Calculated properties

r2SCAN-L run on nickel tungstate (space group P2/c), Al dopant on a W site (Al(W)), 25% Al (remark: not the ground state) finished: net spin moment of the cell = 5 μB, largest spin moment on one atom = 1.489 μB
r2SCAN+D3(BJ)-ATM run on PdIn (space group P2_13), (001) facet, 7.8 Å film (remark: doubtful) finished: density of states within about 0.2 eV of the Fermi level = 0.295 states/eV per atom
hybrid DFT (HSE06) run on potassium ditungstate (space group P2_1/c), (010) facet, 13.7 Å film finished: ionization potential = 6.42 eV
PBEsol+SOC run on zinc-blende CdTe (space group F-43m), Re substituting for Cd, 1 in 16 (remark: doubtful) finished: net spin moment of the cell = 0.765 μB, largest spin moment on one atom = 0.419 μB, largest orbital moment on one atom, in size = 0.088 μB